At the LAK on r²SCAN geometries level, an In atom (bonded to 6 O; 3.77 Å from the defect) at interstitial H (charge +1; as a hydroxyl; nearest metals Zn at 2.4 Å, In at 2.6 Å, In at 2.7 Å, Zn at 2.9 Å and Zn at 3.0 Å) in amorphous InGaZnO4 (cooled at 3 K/ps) (remark: such values missed their lab check, which had only other elements; a learned potential made the glass) shows a QCC C_Q for In-115 of -138 MHz.

At the transition-state theory with Eckart tunneling on ωB97M-V//ωB97X-D3(BJ) level, the gas-phase reaction Hf(CH3O)3Cp + cyclo[CH2SiH2CH2SiH2] → Hf(CH2SiH2CH2SiH2(cyclo[CHCHCHCHCH]))(CH3O)3 (second reactant: a molecular model of a carbosilane ring of two Si; surface modeled: a low-k organosilicate) (remark: not checked against measurements; another of the model's groups binds in the highest saddle, which may lie too low) shows a common logarithm of the high-pressure limiting rate coefficient in cm³ molecule⁻¹ s⁻¹ at 100 °C of -41.8, a common logarithm of the high-pressure limiting rate coefficient in cm³ molecule⁻¹ s⁻¹ at 200 °C of -36.3, a common logarithm of the high-pressure limiting rate coefficient in cm³ molecule⁻¹ s⁻¹ at 300 °C of -32.8 and a common logarithm of the high-pressure limiting rate coefficient in cm³ molecule⁻¹ s⁻¹ at 400 °C of -30.2.

According to DFT-HSE06, the Mg-N pair (Mg_Si–N_O) in alpha-quartz SiO2 (charge +2, spin 1/2, about C1 symmetry, nucleus: O with 2 Si at 1.60 to 1.63 Å, 3.7 Å from the atom with the most spin) has an isotropic ¹⁷O HFCC of -2.13 MHz, a uniaxial hyperfine constant b of the oxygen-17 nucleus (A∥ = a + 2b) of -0.45 MHz, a ¹⁷O NQCC of -5.55 MHz, an asymmetry parameter η of 0.26, a local spin population from Voronoi analysis of 0.001 electrons and a N_p↑ − N_p↓ in the atom's PAW sphere of 0.001 electrons.

At the r²SCAN-D4//ωB97X-D3(BJ) level, the gas-phase ion-pair formation e⁻ + BMe2(NMe2) → BMe2⁺ + NMe2⁻ + e⁻ (remark: not checked against measurements) shows a thermochemical threshold at 0 K of 10.58 eV.

At the harmonic transition-state theory on r²SCAN+rVV10//rev-vdW-DF2 level, the elementary step CCH2CH2CCCH2CHC* + O* → CCH2CH2CCCHCHC* + OH* on Ru(0001) (remark: the same calculation in rev-vdW-DF2 missed its lab check on barriers) shows a log10 of the forward rate constant in s⁻¹ at 200 °C, per site at unit coverages of -4.1, a log10 of the forward rate constant in s⁻¹ at 300 °C, per site at unit coverages of -1.1, a log10 of the forward rate constant in s⁻¹ at 400 °C, per site at unit coverages of 1.0 and a log10 k_b (s⁻¹ per site, unit coverages) at 300 °C of 3.0.

According to r²SCAN on r²SCAN+rVV10 geometries, intact adsorbed Si(nPr)Cl3 on hydroxylated monoclinic HfO2 (-111) facet with 2.3 terminal OH and 2.3 μ-OH groups per nm² (0.76 nm⁻² coverage) (remark: at best metastable, as a reacted form is lower) has an E_vac(with adsorbate) − E_vac(without adsorbate) of 0.02 eV.

According to HSE06-D3(BJ)//r²SCAN+rVV10, the etch step (*Si)SiF3 + F(g) → *Si• + SiF4(g) (F• breaking the last Si-Si back bond; once the site has reacted with 2 HF) on Si(110) whose top-layer Si atoms each carry one H (simulation cell with a 1.25 nm² cross-section parallel to the surface) (remark: this method missed its lab check on barriers; no saddle was found; semilocal DFT tends to lower or remove radicals' barriers) has a maximum energy climb along the path through desorption, from any state to a later one of 0.27 eV.